Compound, Space group, Functional, Remark, Excess enthalpy over a mechanical mixture of P42/mmc TaW2Mo5 and P42/mmc TaTi2Mo5 [meV atom⁻¹]
Ta2Ti3WMo10, Pmmm, HISS, doubtful: it includes the strain energy of another functional's geometry, -27.20
Mo5TaTiW, P42/mmc, rev-vdW-DF2, doubtful: it includes the strain energy of another functional's geometry, -31.90